MgZn2S2Se (Imm2), (100) surface, 5.8 Å film by DFT-PBEsol => computed Eg 2.3 eV
VSn2Se6 (R-3, No. 148) by HSE12s (remark: not the ground state; doubtful) => computed Eg 0.0 eV
chalcopyrite AGS (I-42d, No. 122), Te dopant on an Ag site (Te_Ag), 10% Te doping by DFT (r2SCAN) => net spin magnetization integrated over the cell 1 μ_B, max. atomic spin moment ms 0.374 μ_B
ThSe (Pm-3m), (110) surface, 15.3 Å film by hybrid DFT (HSE06) (remark: doubtful: it includes the strain energy of another functional's geometry) => γ_surf 1.1 J/m²
(11-20)-oriented Ti4SnC2P surface (P-6m2, No. 187), film 7.9 angstroms in thickness by DFT (r2SCAN) => γ_surf 2.2 J/m²
Hf2CoNi6, (001) film, about 12 Å thick (on the ordered crystal's own axes) by hybrid DFT (HSE06) => total magnetic moment per atom 0.5 μB per atom
Cd3Hg3S5Te (P3m1), neutral Hg vacancy (site 3 of 3), 36-atom cell, from the pure elements by DFT-PBEsol => ΔEf 2.2 eV
Cd2SnBr6 (C2/m, No. 12) by PET-MAD-S 1.6+D3(BJ) (machine-learned potential) => bulk elastic modulus 18 GPa
CsInBr3 (R-3, No. 148) by DFT (r2SCAN) => E_form -1.5 eV/atom
Pt3GaO8 (R-3m, No. 166), Ge dopant on a Ga site (Ge_Ga), 1 out of 4 by r2SCAN+D3(BJ) => length of lattice vector a 6.137 angstrom, c-axis length 12.89 angstrom, average distance from the dopant site to its 6 nearest neighbors 1.943 angstrom, change in average atomic volume -0.073 %
(010)-oriented MgCd2SSe2 surface (Imm2, No. 44), film 12.6 angstroms in thickness by GW (G0W0@PBEsol) => computed Eg 2.9 eV
Hf6IrSb2 (P31m), neutral Hf vacancy (14-fold site), 27-atom cell, from the pure elements by DFT-PBEsol => ΔEf 2.8 eV